## Ag2SiS3 (P21/c, #14), hole transport
r²SCAN with spin–orbit coupling results
thermoelectric power (TEP) at 900 K with doping of 1e+18 per cubic centimetre: 765 μV K⁻¹
thermoelectric power (TEP) at 900 K with doping of 1e+19 per cubic centimetre: 567 μV K⁻¹
thermoelectric power (TEP) at 900 K with doping of 1e+20 per cubic centimetre: 369 μV K⁻¹
thermoelectric power (TEP) at 900 K with doping of 1e+21 per cubic centimetre: 178 μV K⁻¹

## BaSmCuS3 (Cmcm, #63), hole transport
r²SCAN with spin–orbit coupling results
thermoelectric power (TEP) at 900 K with doping of 1e+18 per cubic centimetre: 734 μV K⁻¹
thermoelectric power (TEP) at 900 K with doping of 1e+19 per cubic centimetre: 540 μV K⁻¹
thermoelectric power (TEP) at 900 K with doping of 1e+20 per cubic centimetre: 345 μV K⁻¹
thermoelectric power (TEP) at 900 K with doping of 1e+21 per cubic centimetre: 166 μV K⁻¹

## CsAsF6 (R-3), electrons
HSE06 with spin–orbit coupling results
thermoelectric power (TEP) at 900 K with doping of 1e+18 per cubic centimetre: -608 μV K⁻¹
thermoelectric power (TEP) at 900 K with doping of 1e+19 per cubic centimetre: -410 μV K⁻¹
thermoelectric power (TEP) at 900 K with doping of 1e+20 per cubic centimetre: -220 μV K⁻¹
thermoelectric power (TEP) at 900 K with doping of 1e+21 per cubic centimetre: -68 μV K⁻¹

## C3H10CaCl2N2O4 (P-1, #2), CB electrons
r²SCAN with spin–orbit coupling results
remark: The electrons are so heavy that they may hop rather than move in bands, which the calculation assumes
thermoelectric power (TEP) at 900 K with doping of 1e+18 per cubic centimetre: -796 μV K⁻¹
thermoelectric power (TEP) at 900 K with doping of 1e+19 per cubic centimetre: -598 μV K⁻¹
thermoelectric power (TEP) at 900 K with doping of 1e+20 per cubic centimetre: -400 μV K⁻¹
thermoelectric power (TEP) at 900 K with doping of 1e+21 per cubic centimetre: -202 μV K⁻¹

## Ta2W2O11 (R-3m), holes
r²SCAN with spin–orbit coupling results
thermoelectric power (TEP) at 900 K with doping of 1e+18 per cubic centimetre: 863 μV K⁻¹
thermoelectric power (TEP) at 900 K with doping of 1e+19 per cubic centimetre: 665 μV K⁻¹
thermoelectric power (TEP) at 900 K with doping of 1e+20 per cubic centimetre: 466 μV K⁻¹
thermoelectric power (TEP) at 900 K with doping of 1e+21 per cubic centimetre: 267 μV K⁻¹

## Zn2InTaN4 (Pmn21, #31), CB electrons
HSE06 with spin–orbit coupling results
thermoelectric power (TEP) at 900 K with doping of 1e+18 per cubic centimetre: -557 μV K⁻¹
thermoelectric power (TEP) at 900 K with doping of 1e+19 per cubic centimetre: -360 μV K⁻¹
thermoelectric power (TEP) at 900 K with doping of 1e+20 per cubic centimetre: -174 μV K⁻¹

## CuHg2BS4 (I-4, #82), CB electrons
HSE06 with spin–orbit coupling results
thermoelectric power (TEP) at 900 K with doping of 1e+18 per cubic centimetre: -434 μV K⁻¹
thermoelectric power (TEP) at 900 K with doping of 1e+19 per cubic centimetre: -246 μV K⁻¹
thermoelectric power (TEP) at 900 K with doping of 1e+20 per cubic centimetre: -122 μV K⁻¹

## Ba4Ta2O9 (P63/m), electrons
HSE06 with spin–orbit coupling results
thermoelectric power (TEP) at 900 K with doping of 1e+18 per cubic centimetre: -728 μV K⁻¹
thermoelectric power (TEP) at 900 K with doping of 1e+19 per cubic centimetre: -529 μV K⁻¹
thermoelectric power (TEP) at 900 K with doping of 1e+20 per cubic centimetre: -332 μV K⁻¹
thermoelectric power (TEP) at 900 K with doping of 1e+21 per cubic centimetre: -144 μV K⁻¹